Simulation summary

Task: estimate the r2SCAN ΔSCF on HSE06 geometries result for a Zr atom (bonded to 6 O at 1.94 to 2.49 Å; 2.6 Å from the defect's centre; 0.5 Å into the amorphous ZrO2 from the interface) at an O vacancy (charge +2; 2.0 Å into the amorphous Al2O3 from the interface) in a stack of amorphous Al2O3 capped with amorphous ZrO2 (remark: atoms' shifts narrowly missed their lab check; one small model of the interface; includes a wider rearrangement of the stack).
Answer: Zr 3d CLS vs. the same atom with the defect absent 0.41 eV

Task: estimate the r2SCAN ΔSCF on HSE06 geometries result for a Zr atom (bonded to 1 H at 2.04 Å and 6 O at 2.05 to 2.28 Å; bonded to the added H; 1.4 Å into the orthorhombic Hf0.5Zr0.5O2 from the interface) at an O vacancy with added 2 H (charge 0; 0.3 Å into the amorphous SiO2 from the interface) in a stack of orthorhombic-phase (100) Hf0.5Zr0.5O2 on top of a-SiO2 (remark: atoms' shifts narrowly missed their lab check; one small model of the interface; the alloy is an ordered stand-in; atoms move off their sites).
Answer: Zr 3d XPS shift relative to the mean line of pristine orthorhombic Hf0.5Zr0.5O2 0.16 eV